Calculated properties

Task: estimate the r²SCAN+rVV10 result for a 5-atom Sn cluster on β-Si3N4(10-10) with 4.5 NH2 and 4.5 NH per nm² (lowest form found, unreacted with the surface) (remark: this method missed its lab check).
Answer: binding energy per atom against free atoms (positive if bound) 2.79 eV and energy to split into adsorbed clusters of 3 and 2 atoms 3.03 eV

Task: estimate the DFT (PBEsol) result for substitutional Mg on the Pd site at the 1/2⟨110⟩ edge dislocation in Pd (Fm-3m) (Burgers vector 1/2⟨110⟩, line along ⟨112⟩, glide plane (111), one defect per 9.5 Å of line).
Answer: distance of its best site from the core's centre 1.4 Å

Q: What does r²SCAN+rVV10 with HSE06 band edges give for an Y atom occupying an Al lattice site in Al<sub>2</sub>SbAs (P-4m2) (an ordered alloy, in the growth that favours it most, with chemical potentials relative to the elements of -2.46 eV for Y and 0 eV for Al) (remark: the defect may not keep this charge in a larger cell; not checked against measurements)?
A: The formation energy with Fermi level at valence band top (charge +1) is 2.41 eV and the formation energy with Fermi level at valence band top (charge -1) is 3.83 eV.

Q: What does rev-vdW-DF2 give for Al(CH<sub>3</sub>O)(CH<sub>3</sub>)<sub>2</sub>* on Al-terminated D0₂₃ (tI16) ZrAl<sub>3</sub>(110) (remark: this method missed its lab check; some starts fell apart, so it may be short-lived)?
A: The adsorption energy (negative if bound) is -1.94 eV and the formation energy (against Al(s), CH4(g), H2O(g) and H2(g)) is -0.29 eV.

Q: What does B3LYP-D4/C-PCM give for the intermediate in the aqueous cleavage of the Si-O bond of Si(OH)3-OTi(OH)3 (a cluster model of a silicate of Ti) by acid hydrolysis with H3O⁺ (3 further explicit waters, etchant at 1 mol/L, associative path; at this point: adduct)?
A: The Si-O distance (bond to the leaving group) is 1.835 Å.

Q: What does LAK on r²SCAN geometries give for an O atom (bonded to 1 In and 2 Ga at 1.81 to 2.12 Å) in amorphous indium-gallium oxide (1:1 In:Ga) (defect-free, quenched sample 7) (remark: such values missed their lab check; a learned potential made the glass)?
A: The quadrupole coupling C_Q of ¹⁷O is 5.04 MHz.

Q: What does DFT (r2SCAN) give for a Ga atom (bonded to 4 O; 3.73 Å from the defect) at interstitial H (charge +1; as a hydroxyl; nearest metals In at 2.5 Å, Ga at 2.6 Å, In at 2.7 Å, In at 2.7 Å and In at 2.7 Å) in In-Ga-Zn oxide (amorphous, 3:1:1 metal atomic ratio) (remark: not checked against measurements; a learned potential made the glass; without the cell's charged background, about 0.2 eV higher per unit of positive charge; with the core hole its sign may differ)?
A: The initial-state Ga 1s binding-energy shift (relative to its element's mean in the defect-free film) is 0.01 eV and the initial-state Ga 1s binding-energy shift (relative to the same atom without the defect) is -0.01 eV.

Q: What does PBE0-D3(BJ)//ωB97X-D3(BJ) give for the gas-phase dissociative electron attachment e⁻ + Mg(NHMe)(NEtMe) → Mg(NEtMe) + NHMe⁻ (remark: not checked against measurements)?
A: The thermochemical threshold energy at 0 K is 2.70 eV.